First-principles data

PET-MAD-S 1.6 (machine-learned potential) run on tetragonal PbSn₃ [I-42d] finished: mean atomic volume = 29.1 Å^3/atom
MS0 run on monoclinic AuCuS₃Se [P2₁/m] (remark: doubtful: it includes the strain energy of another functional's geometry) finished: E_form = -0.05 eV/atom
r2SCAN meta-GGA run on tetragonal Fe₂Hf₃In [P4/mmm], (101) slab, film thickness 11.7 Å finished: average DOS within approximately ±0.2 eV of the Fermi level = 0.653 states/eV per atom
r2SCAN meta-GGA run on Pb5CdSe3Te3 [Pmm2], neutral Te-on-Pb antisite (site 1 of 5), 24-atom cell finished: mean outward NN displacement Δr around the defect = -0.011 Å, greatest distance moved by any host atom = 0.210 Å